Computed values

C₂GaGeTa₄ (space group P6̄m2, #187), (112̄0) facet, slab thickness = 6.3 Å / r²SCAN / average nearest-neighbor distance ⟨dNN⟩: 2.238 angstrom / geometric slab thickness excluding atomic radii: 5.245 angstrom / separation of the closest pair of atoms: 2.057 angstrom
Ir₂P₂Y, thin (100)-oriented layer, thickness: approx. 8 Å, indexing: ordered cell, substitution: Co for outermost Ir / PBEsol / E_vac − EF: 4.21 eV
Hf₃S₈Zr, 2D sheet / WC / E_vac − E_CBM: 5.22 eV
Al₄CoRh₂ (space group P4/mmm, #123), substitutional Ir on the Rh site (site 1 of 2), sublattice concentration 1/8 / r²SCAN / electronic density of states near the Fermi level (within about 0.4 eV): 0.419 states/eV per atom
Mg4Ag3Ge (space group R-3m), (11-20) surface, 11.6 Å film / PBEsol / calculated bandgap energy: 0.00 eV
L12 Pt3In (space group Pm-3m), Ni substituting for Pt, 1 in 24 / MACE-MPA-0 (machine-learned potential) / substitution energy E_sub: 0.33 eV
AlNNiSc (space group P4/nmm, #129), (101) facet, slab thickness = 9.4 Å / LDA (remark: doubtful: it includes the strain energy of another functional's geometry) / surface energy σ: 1.86 J m-2
AgBaMg (space group I4/mmm, #139), (100) facet, slab thickness = 7.1 Å / PBEsol / E_vac − EF: 2.84 eV
Hf2Ti2S5Se3 (space group Pm), neutral Cu interstitial, 24-atom cell / HSE06+D3(BJ) / calculated largest spacing between adjacent energy levels near the Fermi level: 0.359 eV / calculated energy separation between the highest filled and lowest empty states: 0.000 eV
PtRu₆ (space group P3̄m1, #164) / PBEsol / elastic constant C33: 637.7 GPa / elastic constant C44: 147.9 GPa / Voigt-Reuss-Hill Poisson ratio ν_VRH: 0.275
AsCdPSn (space group P1, #1), substitutional Bi on the P site, sublattice concentration 1/10 / r²SCAN+SOC (remark: doubtful: it includes the strain energy of another functional's geometry) / substitution energy E_sub: 0.83 eV
NbPd₆Sb (space group P4/mmm, #123) / HSE06 / calculated bandgap energy: 0.00 eV
CrHf₄N₅ (space group R3̄m, #166), neutral vacancy on the Cr sublattice, 40-atom simulation cell / HSE06 / highest spin moment of any atom: 2.403 μB
HfPt3S2Se6 (space group Cm), neutral Hf interstitial, 24-atom cell / PBE0 / calculated largest spacing between adjacent energy levels near the Fermi level: 0.786 eV / calculated energy separation between the highest filled and lowest empty states: 0.786 eV
ReSeTe (space group F4̄3m, #216) / MACE-MPA-0 (machine-learned potential) / bulk modulus B: 80 GPa
Ca3TlN (space group Pm-3m), Pb substituting for Ca, 1 in 24 / optB88-vdW / electronic density of states near the Fermi level (within about 0.4 eV): 0.679 states/eV per atom
Al₂O₇V₂ (space group C2/c, #15), (001) facet, slab thickness = 14.5 Å / PBEsol / magnetization M: 0.18 Bohr magnetons per atom
As₄Mg₂SiSn (space group I4̄, #82) / r²SCAN / electron band mass: 0.14 m_0
HfS₆SnTa (space group P3m1, #156), substitutional I on the S site (site 3 of 6), sublattice concentration 1/24 / optB88-vdW / electronic density of states near the Fermi level (within about 0.4 eV): 0.332 states/eV per atom
NbS₃-I, substitutional W on the Nb site (site 2 of 2), sublattice concentration 1/8 / rVV10 / electronic density of states near the Fermi level (within about 0.4 eV): 0.208 states/eV per atom
AlB2-type B₂Hf, substitutional Cr on the Hf site, 12.5% Cr doping / vdW-DF3-opt2 / electronic density of states near the Fermi level (within about 0.4 eV): 0.217 states/eV per atom
NaFeO2 (space group Pc) / r²SCAN+rVV10 / calculated largest spacing between adjacent energy levels near the Fermi level: 2.666 eV / calculated energy separation between the highest filled and lowest empty states: 2.666 eV
BaPt₂Sc₂ (space group I4/mmm, #139), neutral Sc on the Ba site, 25-atom simulation cell / SG4 / electronic density of states near the Fermi level (within about 0.4 eV): 0.910 states/eV per atom
SrB2MnO6 (space group R-3), S substituting for O, 1 in 24 / r²SCAN / calculated largest spacing between adjacent energy levels near the Fermi level: 1.907 eV / calculated energy separation between the highest filled and lowest empty states: 1.907 eV